SevenNet-0 (machine-learned potential) predicts that cobalt(II) oxide in I-4m2 (+2.4% shear, axes [110] and [001]) (remark: doubtful) has an energy relative to the unstrained cell of 0.885 meV/atom and a shear stress of 0.988 GPa.
revPBE gives GeSiO4 in Cc (+1.6% biaxial strain in the (001) plane, other dimensions held) a mean electron mass of 0.79 m_e.
GGA-PBEsol gives HfZr2TiO8 in Cmm2 a density of 6.179 g/cm³, a mean distance to the nearest neighbour of 2.017 Å, a lattice constant a of 6.750 Å, a lattice constant b of 6.757 Å, a lattice constant c of 6.326 Å and a mean distance from the Zr site to its 6 nearest neighbours of 2.093 Å.
PBE+D3(BJ) predicts that HfSn3S7Se in Pm has a volume of 22.8 Å³/atom.
GGA-PBEsol gives sodium magnesium fluoride in Pnma (remark: without LO-TO splitting) a top optical phonon of 492 cm-1.
HSE06@PBE predicts that Cs3TaO8 in I-42m (+3% biaxial strain in the (110) plane) has a theoretical band gap of 5.27 eV.
LDA predicts that ZnHfF6 in Fm-3m (fixed NiHfF6 cell) has a theoretical smallest direct gap of 6.690 eV.
revTPSS predicts that InAgTi2O6 in I-42m has a mean electron mass of 0.37 m_e.
GGA-PBE predicts that CsLaNF in R3m (+3% uniaxial strain along [11-20], other dimensions held) has an energy relative to the unstrained cell of 5.502 meV/atom and a uniaxial stress, positive in tension of 2.652 GPa.
GGA-PBEsol gives B32 LiIn a density of states within about 0.2 eV of the Fermi level of 0.196 states/eV per atom and a mean Fermi velocity of 6.310 10⁵ m/s.
GGA-PBE gives L12 Fe3Pd (3 GPa, initial space group Pm-3m) a density of states within about 0.2 eV of the Fermi level of 1.097 states/eV per atom, a mean Fermi velocity of 2.850 10⁵ m/s, a spin polarisation near the Fermi level of -75.29 % and a largest spin moment on one atom of 2.699 μB.
GGA-PBEsol predicts that strontium chloride in Pnnm has a theoretical smallest direct gap of 5.265 eV. Measurements on SrCl2 (Fm-3m) find a band gap of 7.5 eV.
LDA predicts that Li2PbO2 in P212121 (remark: doubtful: it includes the strain energy of another functional's geometry) has an energy of formation of -1.73 eV/atom.
SCAN predicts that PdAgAl4 in P4/mmm (fixed PdCuAl4 cell) has a density of states within about 0.2 eV of the Fermi level of 0.303 states/eV per atom.
optB86b-vdW gives Pt2Ti2GeSi3 in Pm (remark: doubtful: it includes the strain energy of another functional's geometry) an energy of formation of -0.53 eV/atom.
GGA-PBEsol predicts that Ni2CoAl in P3m1 (at 2.5 gigapascals) has a net moment of 0.50 μB/atom.
LDA gives CoNi3Si8 in C2/m (+1.2% shear, axes [010] and [100]) a density of states within about 0.4 eV of the Fermi level of 0.188 states/eV per atom, an energy relative to the unstrained cell of 0.382 meV/atom and a shear stress of 0.787 GPa.
r²SCAN gives Ti2VPt in Fm-3m a density of states within about 0.2 eV of the Fermi level of 0.693 states/eV per atom, a mean Fermi velocity of 2.819 10⁵ m/s, a spin polarisation near the Fermi level of -67.85 %, a shear modulus (Hill average) of 71.43 GPa, a Young's modulus (Hill average) of 187.0 GPa and an elastic constant C11 of 261.4 GPa.
optB88-vdW gives PtCdSeTe in P4/mmm a volume of 23.2 Å³/atom.
GGA-PBEsol predicts that an ultrathin sheet of gallium telluride has an ionization energy of 5.35 eV.
GGA-PBE predicts that LiAg2 in Fd-3m (biaxial ε_∥ = -1%, (001) plane) has a volume of 19.7 Å³/atom.
rigid-ion Morse (force field) gives Ca2ZrTiO6 in P4/mmm a shear modulus (Hill average) of 101.4 GPa, a Young's modulus (Hill average) of 256.2 GPa, an elastic constant C11 of 372.3 GPa, an elastic constant C12 of 80.07 GPa, an elastic constant C13 of 87.51 GPa and an elastic constant C33 of 370.3 GPa.
r²SCAN gives Al2TeS in Fmmm (fixed Ga2TeS cell) a mean distance to the nearest neighbour of 2.598 Å and a mean distance from the Al site to its first shell of neighbours of 3.170 Å.
PET-MAD-S 1.6 (machine-learned potential) gives GeSi2N4 in R3m a volume of 8.7 Å³/atom.